## Si-terminated TaSi2(10-12) with one Ta atom 0.8 Å below the surface replaced by Sb, off-site relaxation of Sb
rev-vdW-DF2 results
remark: metastable, as the impurity lies lower away from the site
vertical offset of Sb above the highest atoms of the clean substrate: 1.19 Å
deviation of the antimony atom from the regular lattice position: 1.99 Å
Sb–Si NN distance: 2.70 Å
Bader charge of the antimony atom: 0.09 e
max. host atom displacement: 0.64 Å

## Sb-substituted RuAl(100) (Al-terminated, one Al → Sb, site depth 5.8 Å)
rev-vdW-DF2 results
vertical offset of Sb above the highest atoms of the clean substrate: -5.76 Å
deviation of the antimony atom from the regular lattice position: 0.04 Å
Sb–Ru NN distance: 2.62 Å
Sb–Al NN distance: 3.02 Å
Bader charge of the antimony atom: 0.49 e
max. host atom displacement: 0.10 Å

## substitutional Sb at the Si site 0.3 Å below the Ni/Si-terminated NiSi(111) surface, crystal axes b, a, c in order of increasing length
rev-vdW-DF2 results
vertical offset of Sb above the highest atoms of the clean substrate: 0.29 Å
deviation of the antimony atom from the regular lattice position: 0.59 Å
Sb–Ni NN distance: 2.50 Å
Sb–Si NN distance: 2.74 Å
Bader charge of the antimony atom: 0.20 e
max. host atom displacement: 0.14 Å

## Al-terminated Al3Ta(110) with one Ta atom 1.3 Å below the surface replaced by Sb, off-site relaxation of Sb
rev-vdW-DF2 results
vertical offset of Sb above the highest atoms of the clean substrate: 0.70 Å
deviation of the antimony atom from the regular lattice position: 1.96 Å
Sb–Al NN distance: 2.83 Å
Bader charge of the antimony atom: -0.79 e
max. host atom displacement: 0.34 Å

## substitutional Sb at the Ir site 4.4 Å below the Al/Ir-terminated IrAl(110) surface
rev-vdW-DF2 results
vertical offset of Sb above the highest atoms of the clean substrate: -4.23 Å
deviation of the antimony atom from the regular lattice position: 0.20 Å
Sb–Al NN distance: 2.77 Å
Sb–Ir NN distance: 2.86 Å
Bader charge of the antimony atom: -0.23 e
max. host atom displacement: 0.31 Å

## substitutional Sb at the Co site 4.1 Å below the Al/Co-terminated CoAl(110) surface
rev-vdW-DF2 results
vertical offset of Sb above the highest atoms of the clean substrate: -3.97 Å
deviation of the antimony atom from the regular lattice position: 0.17 Å
Sb–Al NN distance: 2.63 Å
Sb–Co NN distance: 2.71 Å
Bader charge of the antimony atom: -1.14 e
max. host atom displacement: 0.36 Å

## Sb in place of one Rh atom 4.3 Å below the Al/Rh-terminated RhAl(110) surface
rev-vdW-DF2 results
vertical offset of Sb above the highest atoms of the clean substrate: -4.15 Å
deviation of the antimony atom from the regular lattice position: 0.19 Å
Sb–Al NN distance: 2.73 Å
Sb–Rh NN distance: 2.82 Å
Bader charge of the antimony atom: -0.63 e
max. host atom displacement: 0.32 Å

## Sb substituting for one W atom at a depth of 3.1 Å in Si-terminated tetragonal WSi2(112)
rev-vdW-DF2 results
remark: metastable, as a structure with a displaced host atom lies over 1 eV lower
vertical offset of Sb above the highest atoms of the clean substrate: -2.68 Å
deviation of the antimony atom from the regular lattice position: 0.48 Å
Sb–Si NN distance: 2.73 Å
Sb–W NN distance: 2.90 Å
Bader charge of the antimony atom: 0.18 e
max. host atom displacement: 1.11 Å